## NbVO5 (P1), neutral O vacancy (next to 1 Nb and 2 V), 28-atom cell
PBE results
M_tot per cell: 1.999 μ_B
maximum local spin moment: 0.798 μ_B

## tetragonal ordered Cd0.8Hg0.2S (I-4m2), (100) surface plane, 4.2 Å film
LAK results
theoretical electronic band gap: 2.15 eV

## Zn3P2 (Ia-3), S substituting for P (site 1 of 2), 1 in 16
PET-OMAD-S (machine-learned potential) results
substitutional energy: -0.78 eV

## hexagonal TaWTe4 (P-6m2), Cr on the W site (CrW), 1 in 4
rev-vdW-DF2 results
remark: doubtful
substitutional energy: 0.08 eV